First-principles data

1. Ba2CoAgN in P4/mmm: PET-OMat-S (machine-learned potential) formation energy -0.35 eV/atom
2. Li2ZnSiO4 (lithium zinc silicate) in C2/m: rigid-ion Morse (force field) shear modulus (Hill average) 78.83 GPa, Young's modulus (Hill average) 201.9 GPa, Poisson's ratio (Hill average) 0.281, longitudinal speed of sound in a polycrystal 7.797 km/s, transverse speed of sound in a polycrystal 4.304 km/s, elastic Debye temperature 703.6 K